Calculated properties

At the r²SCAN+U level, chromium titanium molybdenum oxide (CrTiMoO6) (P4_2nm, #102) shows an average volume per atom of 10.5 A^3/atom. According to r2SCAN, Y12Co6Au intermetallic (Im-3, #204) has an average volume per atom of 23.7 A^3/atom. At the r2SCAN level, Rb2Mg3CdF12 (R-3m) shows an average volume per atom of 15.6 A^3/atom. At the r2SCAN level, La3PtSn3 intermetallic (C2/m, #12) shows an average volume per atom of 28.9 A^3/atom. According to r2SCAN, TaNi2Rh intermetallic (P4/mmm, #123) has an average volume per atom of 12.9 A^3/atom. At the r2SCAN level, ZrNiRhIr (Pmmm) shows an average volume per atom of 14.6 A^3/atom. At the r²SCAN+rVV10 level, lead palladium bromide (Pb2PdBr6) (P2_1/c, #14) shows an average volume per atom of 29.1 A^3/atom. At the r2SCAN level, cadmium uranium osmium oxide (Cd2UOsO8) (Cmmm, #65) shows an average volume per atom of 13.4 A^3/atom. At the r2SCAN level, Pr2NF3 (C2/m) shows an average volume per atom of 16.1 A^3/atom. At the r2SCAN level, Cu2GaS2Te (Cc, #9) shows an average volume per atom of 20.7 A^3/atom. At the r2SCAN level, Mg5Cu4Ag intermetallic (P4/mmm, #123) shows an average volume per atom of 15.8 A^3/atom. According to r2SCAN, Ba2NiAgZn6 intermetallic (Fm-3m, #225) has an average volume per atom of 22.8 A^3/atom. According to r2SCAN, Pd2PtAg intermetallic (R-3m, #166) has an average volume per atom of 15.5 A^3/atom. At the r2SCAN level, silver palladium fluoride (Ag4PdF7) (P1, #1) shows an average volume per atom of 14.3 A^3/atom. According to r2SCAN, radium mercury fluoride (RaHg4F12) (Im-3m, #229) has an average volume per atom of 20.1 A^3/atom. According to r2SCAN, Ba3LuIr2O9 (P63/mmc) has an average volume per atom of 14.3 A^3/atom.